Calculated properties

ordered Hf0.5Zr0.5O2 [Pc, #7], (V_{O}–Si_{Hf}) defect complex, on the O site with 2 Hf + 1 Zr neighbours at a mean 2.11 Å, net spin 0 μB at charge 0 and 1 μB at charge -1, in a metastable form at charge -1 / r2SCAN meta-GGA (remark: it has rearranged away from the named sites; the host also self-traps holes; such energies were too low in their lab check) / Eem^vert (h⁺ capture, initial q = -1) 3.39 eV
β-Si3N4 [P63/m], Hf on Si's site next to P on Si's site, charge 0, spin 1/2, about C1 symmetry, nucleus: P with 4 N at 1.57 to 1.67 Å, part of the defect, 3.07 Å from the atom with the most spin / PBEsol on HSE06 geometries (remark: this charge is never the stable one) / spin-up minus spin-down electron count in the atom's Voronoi cell 0.026 electrons